At the DFT-r2SCAN level, Ag₅Au₅Sn₂ in C2/m, monoclinic shows a calculated band gap of 0.0 eV.
According to DFT-r2SCAN, CaZrTi₂O₇ in P1̄, triclinic has a calculated band gap of 3.4 eV.
According to r²SCAN+rVV10, LaEuSe₂ in R3̄m, rhombohedral has a calculated band gap of 0.0 eV.
At the DFT-r2SCAN level, olivine-type NaLuSiO₄ shows a calculated band gap of 5.0 eV.
At the DFT-HSE06 level, Dy₄BIBr₄ in C2/m, monoclinic (remark: 4f levels left out) shows a calculated band gap of 0.0 eV.
According to DFT-r2SCAN, Ba₇HfN₆ in Pbcn, orthorhombic has a calculated band gap of 1.6 eV.
At the r²SCAN+U level, MnNb(PO₄)₂ in P2₁/m, monoclinic shows a calculated band gap of 0.7 eV.
According to DFT-HSE06, C16H12FeN8 in C2/c has a calculated band gap of 3.4 eV.
According to r²SCAN+U, Rb₂MnVF₆ in Fm3̄m, cubic has a calculated band gap of 2.7 eV.
At the DFT-HSE06 level, Li₂CeYSe₄ in P2/m, monoclinic shows a calculated band gap of 2.4 eV.
At the GW (G0W0@r²SCAN) level, ZrVF₆ in Fm3̄m, cubic shows a calculated band gap of 4.0 eV.
At the r²SCAN+rVV10 level, K₃La₂CeTe₆ in C2/m, monoclinic shows a calculated band gap of 1.1 eV.
At the DFT-HSE06 level, Rb2VSe3 in C2/m shows a calculated band gap of 2.2 eV.
According to DFT-HSE06, NaTm(SO4)2 in P21/m (remark: 4f levels left out) has a calculated band gap of 7.9 eV.
At the DFT-HSE06 level, Mg₂FeO₄ in Cmmm, orthorhombic shows a calculated band gap of 3.1 eV.
At the DFT-HSE06 level, C₄H₁₈Cl₂CuN₁₀O₂ in P1̄, triclinic shows a calculated band gap of 4.4 eV.